crystal; system; theory; remark; closest Pt(ads)–Si(surf) contact [Å]; shortest bond from adsorbate Pt to surface Pt [Å]; closest C(ads)–Si(surf) contact [Å]; d_max(Pt-C) within the adsorbate [Å]; longest intra-adsorbate C-C bond length [Å]
Pt(CH2CHCH2)2 adsorbed on Si-terminated PtSi(011) (axes b < a < c) precovered with 3.8 CH2CHCH2 per nm²; 1.58 nm² cell; rev-vdW-DF2; the layer rearranges into a higher form than its reference, and a lower one may exist; 2.42; 2.87; 1.90; 2.37; 1.50